Computed values

Sr₂Pt₃Ge (space group #166)
functional: MACE-MPA-0 (machine-learned potential)
B0: 94 GPa

Nb₄AuAlC₂ (space group #187)
functional: DFT (LDA)
density of states within about 0.2 eV of the Fermi energy: 0.379 states/eV per atom